According to ωB97M-V//r2SCAN+rVV10, the reaction O-Co(C5H5)* + H2 → O-CoH* + CpH (co-reactant's ligand exchange; following O-H* + CoCp2 → O-Co(C5H5)* + CpH; the grafted Co is bonded to one O and one OH of the surface) on hydroxylated α-cristobalite SiO2(101) with 4.9 single silanols per nm² (1.63 nm² surface cell) (remark: not checked against measurements; its electronic state is in doubt; the reference surface isn't in its lowest form) has a pre-reaction adsorption energy, negative when bound of -0.11 eV, a reaction energy after desorption of the gaseous product, relative to the separated reactants of 0.92 eV and an E_rxn with the gaseous product still adsorbed, relative to the separated reactants of 0.50 eV.

According to harmonic transition-state theory on RPBE//rev-vdW-DF2, the reaction Cu(CH3)* + H* → Cu* + CH4* on Al/Cu-terminated θ-CuAl2(101) has a 200 °C forward rate constant per site at unit coverages, log10(k/s⁻¹) of 2.1, a 300 °C forward rate constant per site at unit coverages, log10(k/s⁻¹) of 4.2, a 400 °C forward rate constant per site at unit coverages, log10(k/s⁻¹) of 5.6 and a common logarithm of the rate constant of the back reaction in s⁻¹ per site, at 300 °C and unit coverages of -3.9.

At the RPBE on rescaled r2SCAN geometries level, an unsupported 3.02-nm-thick nanosheet with (0001) faces, made of molybdenum phosphide (MoP) (P-6m2) (19 atomic layers, Mo-terminated on both sides, ordered O adlayer of 5.5 atoms/nm² on the top surface, T = 300 K, transport along [1-100]) (remark: not checked against measurements) shows a ballistic conductance per width G/W at -0.2 eV relative to the Fermi level of 21.9 G₀/nm, a ballistic conductance per width G/W at -0.1 eV relative to the Fermi level of 22.1 G₀/nm, a ballistic conductance per width G/W at +0.1 eV relative to the Fermi level of 20.8 G₀/nm and a ballistic conductance per width G/W at +0.2 eV relative to the Fermi level of 20.2 G₀/nm.

At the DFT-r2SCAN level, a Ga atom (bonded to 4 O; 3.14 Å from the defect) at an O vacancy with one H 2.3 Å away (charge -1; as H on metal; the missing O was bonded to 2 In and 2 Zn; the metals nearest to the vacant site are Zn at 1.6 Å, In at 1.8 Å, Zn at 1.9 Å, In at 2.3 Å and Ga at 3.4 Å) in InGaZnO4 (amorphous, quench rate = 270 K/ps) (remark: such values missed their lab check; a learned potential made the glass; it may ionize in a larger cell; metals trap two of the electrons, and in HSE06 such forms are almost never as stable as charge +1) shows a ⁷¹Ga NMR quadrupolar coupling parameter C_Q of 20.2 MHz and an asymmetry parameter η of the electric field gradient tensor of 0.74.